Compound, Symmetry, Case, Method, Result
Zr3NiO, "Cmcm, #63", (001)-plane biaxial strain: -2%, r²SCAN, "density of states within about 0.2 eV of the Fermi level 0.623 states/eV per atom; energy relative to the unstrained cell 13.45 meV/atom; mean in-plane stress, positive in tension -6.761 GPa"
BaRh3Sn2, "P6/mmm, #191", -, DFT-LDA, density of states within about 0.2 eV of the Fermi level 0.383 states/eV per atom
CoCu2AuIn2, P-4m2, -, HSE, density of states within about 0.2 eV of the Fermi level 0.315 states/eV per atom
LiAu5, "P2/m, #10", -, r²SCAN, density of states within about 0.2 eV of the Fermi level 0.246 states/eV per atom
α-tungsten, -, uniaxial strain ∥ [111]: -2.25%, rSCAN, density of states within about 0.2 eV of the Fermi level 0.442 states/eV per atom; mean Fermi velocity 8.284 10⁵ m/s
anti-ThCr2Si2-type Gd2BiO2, -, -, WC, density of states within about 0.2 eV of the Fermi level 0.140 states/eV per atom; spin polarisation near the Fermi level -10.61 %; largest spin moment on one atom 6.872 μB
titanium monocarbide, "P-6m2, #187", -, GGA-PBEsol, density of states within about 0.2 eV of the Fermi level 0.196 states/eV per atom; mean Fermi velocity 2.439 10⁵ m/s; energy relative to the rocksalt structure 700.6 meV/atom
AuAg2Sn4, C2/m, -1.5% biaxial strain in the (001) plane, GAM, density of states within about 0.2 eV of the Fermi level 0.380 states/eV per atom